Formula & Symmetry & Method & Result \\
\hline
C4H12N2O8P2Zn2 & P-1 & r²SCAN+rVV10 & conduction-band effective mass 0.79 m_e \\
CaIrZnSi2 & I-4m2 & r²SCAN & interband contribution to ε2 at 0.5 eV 57; interband contribution to ε2 at 0.75 eV 39; interband contribution to ε2 at 1 eV 31; interband contribution to ε2 at 1.25 eV 24; interband contribution to ε2 at 1.5 eV 17; interband contribution to ε2 at 2 eV 9.7 \\